When tetragonal LaSc$_{3}$Zn$_{4}$ [#123] is calculated with r2SCAN+D3(BJ), the density of states within about 0.4 eV of the Fermi energy is 0.826 states/eV per atom. When a (010) surface slab of TaRu (about 10 Å thick, with cobalt in place of the outermost ruthenium) is calculated with HSE12s, the density of states within about 0.2 eV of the Fermi energy is 0.445 states/eV per atom, the spin polarization near E$_{F}$ is -3.66 % and the maximum spin magnetic moment on a single atom is 1.835 μB. When the trigonal HfPt$_{2}$O$_{6}$(10-11) surface [#162] (12.5 Å thick) is calculated with HISS, the electron affinity χ is 5.14 eV. We ran r2SCAN+D3(BJ)-ATM on the $\mathrm{As_{Se}}$ defect in tetragonal Mg$_{2}$CuGaSe$_{4}$ [#121] (on 1 of 20 sublattice sites) and found that its computed largest energy gap near the Fermi level is 1.219 eV and its computed ε(lowest unoccupied) − ε(highest occupied) is 0.102 eV. When a (110) film of PtZnIn (about 11 Å thick, with Al for the outermost In) is calculated with DFT-PBEsol, the average nearest-neighbor distance is 2.537 angstrom, the geometric thickness (center to center of the outermost atoms) is 8.361 angstrom and the nearest-neighbor distance between a substituted site and the rest of the film is 2.420 angstrom. We ran DFT-r2SCAN on the orthorhombic SrHN(001) surface [#63] (13.6 Å thick) and found that its valence band maximum below the vacuum level is 2.69 eV. When monoclinic Au$_{3}$CuIn [#14] is calculated with PET-OMat-S (machine-learned potential), the volume per atom is 17.7 Å3/atom. We ran HISS on the tetragonal Ti$_{5}$MoZn$_{4}$(110) surface [#123] (4.5 Å thick) and found that its workfunction is 4.25 eV. We ran PET-OMat-S (machine-learned potential) on the neutral $\mathrm{P_{i}}$ defect in rhombohedral In$_{7}$GaP$_{4}$As$_{4}$ [#160] (48-atom host supercell, chemical potentials taken from the elemental phases) and found that its E$_{f}$ is 2.10 eV. When the $\mathrm{B_{C}}$ defect in rhombohedral MgHf$_{2}$C [#160] (on 1 of 7 sublattice sites) is calculated with DFT-HSE06, the density of states within about 0.4 eV of the Fermi energy is 0.496 states/eV per atom. When the neutral $\mathrm{V_{Ba}}$ defect (8-fold site) in triclinic Ba$_{2}$HgAsSb [#2] (cell size N$_{atoms}$ = 30) is calculated with r2SCAN+D3(BJ), the computed largest energy gap near the Fermi level is 0.502 eV and the computed ε(lowest unoccupied) − ε(highest occupied) is 0.000 eV. We ran PBEsol+DMFT on L12 VIr$_{3}$ and found that its long-time d-shell moment in the paramagnet (maximum over sites) is 0.109 μB and its maximum equal-time d-shell moment is 1.817 μB.